First-principles data

At the TM level, ScSiO [R-3m] shows a computed bandgap energy of 0.25 eV.